MoS<sub>2</sub>, Mo PKA, 2H polytype, bonded to 6 S, 150-atom cell at 0 K, at r2SCAN+rVV10's lattice, kicked about 3° off [0001], 48° from pointing at a bonded neighbour, on a line that passes 0.2 Å from the S atom 4.7 Å ahead, one trajectory after a recoil of 15.7 eV; r²SCAN molecular dynamics; E<sub>pot</sub>(t = 7.09 fs) − E<sub>pot</sub>(perfect crystal) 1.96 eV; E<sub>pot</sub>(t = 9.24 fs) − E<sub>pot</sub>(perfect crystal) 3.06 eV; E<sub>pot</sub>(t = 13.87 fs) − E<sub>pot</sub>(perfect crystal) 5.26 eV; E<sub>pot</sub>(t = 22.34 fs) − E<sub>pot</sub>(perfect crystal) 6.62 eV; E<sub>pot</sub>(t = 32.88 fs) − E<sub>pot</sub>(perfect crystal) 7.82 eV; E<sub>pot</sub>(t = 44.96 fs) − E<sub>pot</sub>(perfect crystal) 10.76 eV